We ran rev-vdW-DF2 on Tl4RbBr5 (Immm) and found that its E_form is -1.04 eV per atom.